Calculated properties

We ran DFT-PBEsol on the (111) surface of fluorite-type CoSi2 (space group Fm-3m) (9.2 Å film) and found that its surface energy γ is 1.78 J m⁻².

We ran DFT-PBE on the (110) surface plane of Ni3Fe2Mn (space group Pmmm) (8.1 Å thin film) (remark: doubtful: it includes the strain energy of another functional's geometry) and found that its surface energy γ is 2.21 J m⁻².

When the (11-20) surface of WMoN2 (space group P3m1) (4.2 Å film) is calculated with DFT (LDA), the surface energy γ is 2.94 J m⁻².

We ran DFT-PBEsol on the (110) surface plane of chalcopyrite AlAgTe2 (6.6 Å thin film) (remark: doubtful: it includes the strain energy of another functional's geometry) and found that its surface energy γ is 0.31 J m⁻².

We ran PET-OMat-S (machine-learned potential) on the (0001) surface plane of hcp Cu (12.6 Å thin film) and found that its surface energy γ is 1.40 J m⁻². Experimentally, Cu (Fm-3m) has a mean surface energy of 1.78 J/m².

We ran MACE-MPA-0 (machine-learned potential) on the (010) surface plane of Ge2SiN4 (space group P21/m) (6.1 Å thin film) and found that its surface energy γ is 1.92 J m⁻².

When the (11-20) surface plane of AlInCTe (space group R3m) (7.7 Å thin film) is calculated with DFT (LDA) (remark: doubtful: it includes the strain energy of another functional's geometry), the surface energy γ is 0.90 J m⁻².

We ran MACE-MPA-0 (machine-learned potential) on the (110) surface of Cs2TlFeF6 (space group Fm-3m) (6.6 Å film) and found that its surface energy γ is 0.22 J m⁻².

We ran DFT-PBEsol on the (001) surface plane of Ag2Sc (space group I4/mmm) (17.9 Å thin film) (remark: doubtful: it includes the strain energy of another functional's geometry) and found that its surface energy γ is 1.61 J m⁻².

We ran MACE-MPA-0 (machine-learned potential) on the (0001) surface plane of quartz (SiO2) (space group P3221) (10.9 Å thin film) and found that its surface energy γ is 2.20 J m⁻². When SiO2 (quartz, P3121) is measured, the mean surface energy is 0.78 J/m² (powder).

When the (100) surface plane of TiZrO4 (space group I-4m2) (7.8 Å thin film) is calculated with DFT-PBE, the surface energy γ is 0.59 J m⁻².

When the (001) surface plane of TiGe2O6 (space group C2) (5.9 Å thin film) is calculated with r²SCAN+rVV10 (remark: doubtful: it includes the strain energy of another functional's geometry), the surface energy γ is 1.76 J m⁻².